Crystal; Symmetry; Functional; Product of resistivity and electron mean free path along the least favourable axis [×10⁻¹⁶ Ω m²]
Au4Zn4Sn; I4/m; DFT (r2SCAN); 11.0
SrIr2Zn2; I4/mmm; DFT (r2SCAN); 69.1
TlCuScS3; P21/m; DFT (r2SCAN); 121
Li2Sr2Ge3; Cmcm; DFT (r2SCAN); 61.2